rev-vdW-DF2 gives a freestanding sheet of ordered Ta1.5Nb0.5CS2 (remark: doubtful: it includes the strain energy of another functional's geometry) a mixing enthalpy ΔH_mix with respect to Nb2CS2 and Ta2CS2 in the same 2D structure of -2.102 meV atom⁻¹.